* reaction MoCl5(g) + 9/2 SiH3N(CH3)2(g) → MoSi2(s) + 9/2 CH3NCH2(g) + 5/2 SiCl2(g) + 9 H2(g): optB88-vdW//rev-vdW-DF2 (remark: this method missed its lab check, putting depositions too far uphill) reaction energy from total electronic energies 5.64 eV, Gibbs reaction energy at 200 °C, all gases at 1 bar each -1.87 eV, Gibbs reaction energy at 300 °C, all gases at 1 bar each -3.19 eV, Gibbs reaction energy at 400 °C, all gases at 1 bar each -4.52 eV
* surface obtained by adsorbing 7.5 HCl per nm² on bare a-HfO2, removal of one surface atom as HfCl4(g), A = 1.20 nm² per surface cell: RPBE//r2SCAN+rVV10 (remark: not checked against measurements; a rebuilt layer, which a real surface needn't reach; an upper bound; one patch of a glass that a learned potential made) lowest-energy removal cost among the sites examined, any ligands taken off the surface 0.60 eV
* NO adsorbed on Ru(0001) precovered with 1.3 dmpd per nm², 1.59 nm² cell, dmpd: 2,4-dimethylpentadienyl: rev-vdW-DF2 (remark: this method missed its lab check on clean surfaces; the clean surface's cell may differ in width) ΔΔE_ads vs. clean surface (positive = weaker binding) -0.17 eV
* amorphous phase of In-Ga-Zn-O with 2:1:3 cation stoichiometry, In atom (neighbours O at 2.08, 2.25, 2.26, 2.27 and 2.29 Å; H at 1.97 Å; nearest metal Zn at 2.91 Å; 1.97 Å from the defect) at an O vacancy holding one H (charge -1; as H on metal; the missing O was bonded to 3 In and 1 Zn; nearest metals In at 2.0 Å, In at 2.1 Å, Zn at 2.4 Å, Zn at 3.2 Å and Zn at 3.2 Å): LAK on r2SCAN geometries (remark: such values missed their lab check, which had only other elements; a learned potential made the glass; it may ionize in a larger cell; metals trap two of the electrons, and in HSE06 such forms are almost never as stable as charge +1; includes a lasting rearrangement of the glass) ¹¹⁵In quadrupolar coupling constant C_Q -147 MHz, asymmetry ηQ of the quadrupole coupling tensor 0.30